Formula & Symmetry & Functional & Result \\
\hline
Zn2(SeO4)(TeO3) & No. 4 & r2SCAN & calculated V(dE_g/dV) -0.72 eV; calculated V(∂E_g^dir/∂V) 0.06 eV \\
AgRuF7 & No. 14 & r2SCAN & calculated V(dE_g/dV) 0.15 eV; calculated V(∂E_g^dir/∂V) 0.15 eV; logarithmic derivative of the magnetic moment with respect to volume -0.01 \\
lead sulfate & No. 62 & r2SCAN & calculated V(dE_g/dV) -3.14 eV; calculated V(∂E_g^dir/∂V) -3.03 eV \\
PdAuF6 & P21/c & r2SCAN & calculated V(dE_g/dV) -2.53 eV; calculated V(∂E_g^dir/∂V) -0.40 eV; logarithmic derivative of the magnetic moment with respect to volume 0.00 \\
Pb2O3 & R-3 & r2SCAN & calculated V(dE_g/dV) 5.78 eV; calculated V(∂E_g^dir/∂V) 5.55 eV \\
molybdomenite (lead selenite) & - & r2SCAN & calculated V(dE_g/dV) -1.66 eV; calculated V(∂E_g^dir/∂V) -1.66 eV \\